{"compound": "CaMgCd4", "space_group": "P6/mmm", "method": "r2SCAN", "calculated density [g/cm^3]": 5.99, "ΔE vs. competing phases [meV per atom]": 21, "cohesive energy (E_coh) [eV/atom]": 1.58, "D(E_F) [per eV per atom]": 0.38}
{"compound": "Ca8Pd7", "space_group": "Pm-3m", "method": "r2SCAN, from the optical spectrum", "plasma frequency of the conduction electrons [eV]": 3.49}
{"compound": "Sc2SnI2", "space_group": "R-3m", "method": "linear response in PBEsol", "dimensionless e-ph coupling constant": 0.19}
{"compound": "RbZn2AsTe", "space_group": "I4mm", "method": "HSE06 with spin-orbit coupling", "HSE06 spin splitting at the conduction band minimum [meV]": 0.000, "E_g (HSE06+SOC) [eV]": 1.41, "VBM spin splitting (HSE06) [meV]": 0.000, "Δ_SO (HSE06+SOC) [eV]": 0.592, "α_R (CBM, HSE06) [eV Å]": 0.01, "VBM Rashba splitting coefficient calculated with HSE06 [eV Å]": 0.02}